film of CuPd(110) on SrO-terminated SrTiO₃(001) (cubic perovskite structure)
functional: r²SCAN+rVV10 with HSE06 band edges
barrier height Φ_Bn: 1.47 eV

1L-MoTeSe/1L-HfSe₂
functional: r²SCAN+rVV10 with HSE06 band edges
remark: this method failed a lab check: barrier for holes
valence-band offset (HfSe₂ minus MoTeSe): -0.0929 eV